the aqueous cleavage of the Si-N bond of Si(CH3)(NH2)2-NHSiH3 (a cluster model of SiCN) by H2F3⁻, 3 further explicit waters, etchant at 1 mol/L, associative path
functional: r²SCAN-D4/SMD//B3LYP-D4
remark: this method missed its lab check
ΔG(INT3, adduct) vs. separated reactants at 25 °C: -57.8 kJ mol⁻¹
ΔG(separated reactants → adduct Int4) at 25 °C: -35.8 kJ mol⁻¹
G(TS5) − G(separated reactants) for H transfer at 25 °C: -37.1 kJ mol⁻¹
Gibbs free energy of the fifth intermediate (adduct) relative to the separated reactants at 25 °C: -34.2 kJ mol⁻¹
ΔG(TS6, Si–N cleavage) vs. separated reactants at 25 °C: -27.4 kJ mol⁻¹
free energy of the product complex with respect to the isolated reactants at 25 °C: -79.0 kJ mol⁻¹